Computed values

CoSi2 (Fm-3m), randomly distributed Co_Si substitutional defects, orientational average without atomic motion, starting from ferromagnetic order, defects on 9% of silicon positions or 5.8 out of 100 sites in the crystal by r2SCAN + Kubo-Greenwood on PBEsol geometries (remark: this functional tends to overestimate metals' moments) -> spin-up residual resistivity (spin parallel to the initial moments) 150 uOhm cm, residual resistivity ρ_↓ of the spin channel antiparallel to the initial magnetic moments 300 uOhm cm
Al (Fm-3m), randomly distributed Co_Al substitutional defects, defect-to-lattice-site ratio 2.9:100, initial spin moments aligned parallel, no thermal displacements, directional average by LDA + Kubo-Greenwood on PBEsol geometries -> spin-up residual resistivity (spin parallel to the initial moments) 18 uOhm cm, residual resistivity ρ_↓ of the spin channel antiparallel to the initial magnetic moments 18 uOhm cm
AlNi (Pm-3m), random distribution of V on the Al sublattice, orientational average without atomic motion, starting from ferromagnetic order, defects on 24% of aluminum positions or 11.8 out of 100 sites in the crystal by LDA + Kubo-Greenwood on PBEsol geometries -> spin-up residual resistivity (spin parallel to the initial moments) 250 uOhm cm, residual resistivity ρ_↓ of the spin channel antiparallel to the initial magnetic moments 230 uOhm cm